| formula | symmetry | functional | result |
|---|---|---|---|
| orthorhombic ThTa2O7 | Imma | r²SCAN | formation energy -3.33 eV atom⁻¹ |
| tetragonal PrZnAsO | P4/nmm | the study of doping limits (r²SCAN+rVV10, against HSE06's band edges) | n-type doping limit below the CBM 0.39 eV; lowest Fermi level attainable by p-type doping, referenced to the VBM -0.76 eV |